DFT results

- GeCSi3 (No. 8): PBEsol mean Ge–neighbor distance (4 nearest neighbors) 2.282 Å, mean C–neighbor distance (4 nearest neighbors) 1.999 Å
- WMoGe2Si2(010) surface (No. 38), 9.3 Å thick: PBE vacuum work function 4.32 eV
- In5GaP5Sb (No. 156), Si on the Ga site (SiGa), 1/4 substitution: PBE (remark: doubtful: the moment doesn't fit the electron count, so bands are partly filled on this k-mesh) total magnetization of the cell 0.817 Bohr magnetons, max. atomic spin moment ms 0.076 Bohr magnetons
- C (Fd-3m), (111) surface, 10.3 Å film, hydrogen-capped: PW91 surface energy referenced to the bulk and molecular H2 -1.033 J m-2